Computed values

(11-20)-oriented PbSn2S3 surface (P-3m1, trigonal), 6.1 Å film
functional: DFT-PBEsol
work function: 4.05 eV